Computed values

Ir<sub>3</sub>CoHf<sub>4</sub>Sb<sub>4</sub> (No. 215), substitutional Sn impurity at the Sb site (SnSb), 1 in 8 by r²SCAN => energy of substitution 0.80 eV